Simulation summary

We ran SG4 on HfZr2B6 (space group P-31m) and found that its D(E) averaged from about 0.4 eV below to about 0.4 eV above E<sub>F</sub> is 0.099 states/eV per atom.

We ran HSE06 on Pt2CuAl (space group P4/mmm) and found that its D(E) averaged from about 0.4 eV below to about 0.4 eV above E<sub>F</sub> is 0.176 states/eV per atom.

When Zn3Al2Te6 (space group R3) is calculated with PBEsol, the calculated electronic band gap is 1.59 eV.

We ran vdW-DF-C09 on a Cr<sub>Mn</sub> center in KMnCO<sub>3</sub>F (space group P-6c2) (sublattice concentration 1/6) (remark: not the ground state) and found that its total spin moment per cell is 29 Bohr magnetons and its largest single-site spin moment (m<sub>max</sub>) is 4.561 Bohr magnetons.